r2SCAN gives Co_Pd in AgPd₂Y₄ [R3̄m] (substitution level 1/8) a substitution energy of 1.74 eV.